DFT results

We ran DFT-r2SCAN on an O atom (bonded to 2 In and 1 Ga at 1.84 to 2.15 Å) in low-density a-InGaZnO4 model with ρ = 5.53 g·cm⁻³ (quenched sample no. 2, free of defects) (remark: such values missed their lab check; a learned potential made the glass) and found that its quadrupole coupling C_Q of ¹⁷O is 5.19 MHz and its field-gradient asymmetry η is 0.15.